Simulation summary

| Compound | Space group | Functional | Heat of formation [eV/atom] |
|---|---|---|---|
| MoN₅W₄ | P-6m2, no. 187 | PET-OMAD-S (machine-learned potential) | -0.3 |